Within RPBE, rhombohedral intermetallic CoPd2Pt2(0001) surface in R-3m is found to have an adsorption energy of whole O2 in RPBE of -0.29 eV.
Within r²SCAN, tetragonal TaSiAs in P4/nmm is found to have a formation energy of -0.54 eV/atom.
hexagonal intermetallic CsNb3Sn5 in P6/mmm was studied in r2SCAN+rVV10, where its calculated band gap equals 0.00 eV.
CrBO3 in R-3c was studied in r2SCAN+U, where its shear modulus equals 125 GPa and its Young's modulus equals 314 GPa.
Within r2SCAN+rVV10, orthorhombic In4AsP3 in Amm2 is found to have a density of 4.98 g/cm³, an energy above competing phases of 4 meV/atom and a cohesive energy of 3.39 eV/atom.
orthorhombic NdNiSi2 (neodymium nickel silicide) in Cmcm was studied in r²SCAN, where its formation energy equals -0.85 eV/atom.
The (01-11) surface of CuBe3AlO5 in P3m1 was studied in r²SCAN (remark: may be polar), where its surface energy equals 1.65 J/m2.
CsGaSe2-mC64 in C2/c was studied in the study of doping limits (r2SCAN, against HSE06's band edges), where its p-type doping limit above the valence-band top equals -0.17 eV and its n-type doping limit below the conduction-band bottom equals 0.05 eV.
Within r²SCAN, cubic intermetallic Ho5Th3Ir2Al2 in F-43m is found to have a shear modulus of 26 GPa and a Young's modulus of 71 GPa.
Within PBE0, La5Ta2O12 in C2/m is found to have a magnetic moment of 0.00 μB/atom.
double perovskite Sr2CaMoO6 was studied in r2SCAN+rVV10, where its formation energy equals -3.00 eV/atom.
The (110) surface of orthorhombic Cu2PtI3 (copper platinum iodide) in Imm2 was studied in r²SCAN, where its surface energy equals 0.01 J/m2.
monoclinic ZnSc4Ga2GeS12 in P2_1 was studied in HSE06, where its calculated band gap equals 2.74 eV.
10H-SiC in P3m1 was studied in r²SCAN, where its density equals 3.22 g/cm³, its energy above competing phases equals -299 meV/atom and its cohesive energy equals 6.44 eV/atom. When SiC (4H, P63mc) is measured, the density is 3.2 g/cm³. When SiC (phase not stated) is measured, the cohesive energy is 283 kcal/mol (heat of vaporization).
Within r²SCAN, monoclinic Ge2Ru3O10 in P2_1/c is found to have a calculated band gap of 0.18 eV.
Within r2SCAN+rVV10, Hg3Cd8MoS12 in P1 is found to have a shear modulus of 13 GPa and a Young's modulus of 37 GPa.
Within r²SCAN, trigonal CuSb (copper antimonide) in P-3m1 (nonmagnetic calculation) is found to have a formation energy of 0.24 eV/atom.
tetragonal Sr2MgFeSi4O12 in I4 was studied in HSE06, where its calculated band gap equals 4.32 eV.
The (110) surface of tetragonal SrTa2O6 (strontium tantalum oxide) in I4/mmm was studied in r²SCAN, where its surface energy equals 1.14 J/m2.
WBeSi10C12 in P-42m was studied in the study of doping limits (r2SCAN, against HSE06's band edges), where its p-type doping limit above the valence-band top equals 1.55 eV, its n-type doping limit below the conduction-band bottom equals 1.00 eV and its lower doping limit equals 1.00 eV.
Within G₀W₀@r2SCAN, rock salt RaO is found to have a calculated excess of the least direct gap over the band gap by G0W0, before the exciton of 0.00 eV.
Within r2SCAN+rVV10, triclinic CsTa6Te12 (cesium tantalum telluride) in P-1 is found to have a surface energy of the lowest termination of the easiest face of 0.13 J/m² and a work function of the lowest termination of the easiest face of 3.24 eV.
Within r²SCAN, Pd4Pt2AsTe11 in P-3m1 is found to have a volume of 24.7 Å³/atom.
Within r²SCAN, orthorhombic Ti4SiB6 in Cmmm (remark: the magnetic order is undecided) is found to have a magnetic moment of 0.05 μB/atom.
trigonal Ti2BN(0001) surface in P-3m1 was studied in r²SCAN, where its surface energy equals 2.10 J/m2.
Within r2SCAN+rVV10, Ca2GeSiN4 in I-4 is found to have a magnetic moment of 0.00 μB/atom.
tetragonal CsIr2B2 (cesium iridium boride) in I4/mmm was studied in r2SCAN+rVV10, where its density equals 9.86 g/cm³, its energy above competing phases equals 551 meV/atom, its cohesive energy equals 5.42 eV/atom and its states at Fermi level equals 0.31 per eV per atom.
tetragonal Zr8Ru2N5 (zirconium ruthenium nitride) in P4/mmm was studied in r²SCAN, where its magnetic moment equals 0.00 μB/atom.
rhombohedral YIn3Se6 (yttrium indium selenide) in R3 was studied in r²SCAN, where its electronic permittivity by r2SCAN equals 9.41.
La3SbHO2Cl in P4/nmm was studied in r2SCAN+rVV10, where its bulk modulus equals 70 GPa.
hexagonal NiCo2AsTe2 in P6_3/mmc (nonmagnetic calculation) was studied in r²SCAN, where its density equals 7.72 g/cm³, its cohesive energy equals 3.63 eV/atom and its states at Fermi level equals 0.356 per eV per atom.
Within r²SCAN, tetragonal NaAlSe2 (sodium aluminum selenide) in I-42d is found to have a formation energy of -1.23 eV/atom.